Calculated properties

hydroxylated α-Al$_2$O$_3$(0001) (5.1 terminal OH/nm², 5.1 bridging OH/nm²), surface Al atom (bonded to 4 O, and to O of the adsorbate; 1.6 Å below the adsorbate-free surface's top heavy atom) beside intact adsorbed MeOH, surface coverage 0.73 nm⁻² / r2SCAN ΔSCF on r2SCAN+rVV10 geometries (remark: its calibration, in a metal, may not carry over; a bond of the surface opens) / Al 2p3/2 core ionization energy (relative to the vacuum level of the surface with no adsorbate, calibrated using one experimental peak) 80.52 eV
partially F-terminated AlN(0001) (three F to every four top Al atoms), surface Al atom (bonded to 3 N; 2.0 Å below the adsorbate-free surface's top heavy atom) beside intact adsorbed acetylacetone (enol), surface coverage 1.00 nm⁻² / PBEsol ΔSCF on r2SCAN+rVV10 geometries (remark: its lab check passed, but had no case like this; the slab has an unscreened polarization field; the slab's own field lowers the top's lines by roughly 0.55 eV against the substrate's; its calibration, in a metal, may not carry over; a bond of the surface opens) / Al 2p3/2 core ionization energy (relative to the vacuum level of the surface with no adsorbate, calibrated using one experimental peak) 80.55 eV